Computed values

Formula & Symmetry & Method & Remark & Result \\
\hline
triclinic C16H17F3N2O2 & #2 & r²SCAN with spin–orbit coupling & - & VB spin splitting 0.00 meV; valence-band spin-splitting constant 0.00 eV Å; spin splitting of the conduction band 0.00 meV; spin-splitting parameter α of the conduction band 0.00 eV Å \\
rhombohedral RbLi2BiI6 & #148 & r²SCAN+rVV10 & - & dNN(Li–I) 2.97 angstrom; dNN(Bi–I) 3.08 angstrom; dNN(Rb–I) 3.62 angstrom \\
tetragonal ZrRhAu & #107 & r2SCAN & elastically unstable & crystal density 12.3 g/cm^3 \\
monoclinic Y3CoNi3 & #12 & r2SCAN & - & E_f -0.27 eV atom⁻¹ \\
triclinic CuCd2(PO4)2 & #2 & r2SCAN & - & Pugh ratio (K/G) 2.80; speed of longitudinal sound waves 5.04 km s⁻¹; shear sound velocity 2.48 km s⁻¹; average speed of sound 2.78 km s⁻¹; θD 355 K; κ_min 1.0 W/m·K \\
rhombohedral MgZr4C3 & #166 & r2SCAN & - & EFG Vzz (Mg) -1.76 ×10²¹ V/m²; Mg quadrupolar asymmetry parameter ηQ 0.00; Mg NQCC (absolute value) 8.47 MHz; highest-frequency Mg NQR line 2.54 MHz \\
triclinic Ac2MoSbO8 & #2 & r²SCAN+U & - & splitting between the top valence band and the next same-spin band 0.43 eV \\
orthorhombic HfZr2Sb3 & #63 & r2SCAN & - & average Bader volume of Hf 18.5 Å^3; average Bader volume of Zr 16.5 Å^3; average Bader volume of Sb 29.7 Å^3 \\
orthorhombic Y6Ru5Ag & #71 & r2SCAN & - & 400–700 nm absorption cross section per volume of a sphere in water in the small-particle limit 20 μm²/μm³; 700–1350 nm absorption cross section per volume of a sphere in water in the small-particle limit 6.2 μm²/μm³ \\
BaNi2Cu & R3m & r2SCAN & - & interband ε2 at 0.5 eV 14; interband ε2 at 0.75 eV 17; interband ε2 at 1 eV 18; interband ε2 at 1.25 eV 19; interband ε2 at 1.5 eV 18; interband ε2 at 2 eV 17 \\
Li2CeMnCl8 & P2/m & HSE06 & - & calculated smallest direct band-gap energy Eg,dir 1.55 eV \\
tetragonal ScGaSn2 & #123 & r2SCAN & - & dNN(Sc–Ga) 3.12 angstrom; closest Sn–Sn contact distance 3.12 angstrom \\
monoclinic C6H8O6 & #4 & r²SCAN+rVV10 & - & electron mass parallel to the b-axis 2.7 m₀; electron effective mass at 7° from the normal to the ab plane 6.8 m₀; conduction-band effective mass at 7° from the a axis 9.4 m₀ \\
C4H10N2O2 & Pnma & r²SCAN with spin–orbit coupling & - & r²SCAN bandgap including SOC 4.84 eV \\
monoclinic Sc4Zr2N3S3 & #15 & r2SCAN & - & occupation n_3d per Sc atom 1.7; normalized first moment of the occupied Sc 3d projected density of states about EF -3.23 eV; occupation n_4d per Zr atom 2.6; normalized first moment of the occupied Zr 4d projected density of states about EF -3.25 eV; occupation n_2p per N atom 4.2; normalized first moment of the occupied N 2p projected density of states about EF -4.52 eV \\
Fe4Ru8Ga3Ge & R-3m & r2SCAN & - & V/N 13.2 Å3/atom \\
trigonal RbPbGaF6 & #149 & r2SCAN & - & occupation n_4s per Ga atom 0.4; occupied Ga 4s band center relative to the valence band maximum -5.56 eV; occupation n_4p per Ga atom 0.6; occupied Ga 4p band center relative to the valence band maximum -3.85 eV; occupation n_2p per F atom 5.6; occupied F 2p band center relative to the valence band maximum -2.43 eV \\
Pt5Cu2Sn & Pbam & r2SCAN & - & occupation n_5p per Sn atom 2.7; normalized first moment of the occupied Sn 5p projected density of states about EF -4.94 eV \\
tetragonal Pt5ZnAs & #123 & r2SCAN & - & occupation n_4p per As atom 3.5; normalized first moment of the occupied As 4p projected density of states about EF -5.43 eV \\
MnIr4Ga3 & Pmmm & r2SCAN & - & E_f -0.48 eV atom⁻¹ \\
orthorhombic K2HI & #62 & r²SCAN+rVV10 & - & average Bader volume of K 23.3 Å^3; average Bader volume of H 21.6 Å^3; average Bader volume of I 60.2 Å^3 \\
tetragonal Ti2Pd9Te & #123 & r2SCAN & - & L* (CIELAB colour) 83; a* (CIELAB colour) 0.00; CIELAB b* 3; CIELAB chroma C* 3 \\
tetragonal BiSc2O2 & #139 & r2SCAN & - & ε1 at 633 nm 5.6; imaginary part of the relative permittivity at 633 nm 3.5 \\
orthorhombic Th2AlSi2 & #71 & r2SCAN & - & reflectance at 450 nm 58 %; reflectance at 550 nm 58 %; reflectance at 633 nm 59 %; reflectance at 650 nm 59 % \\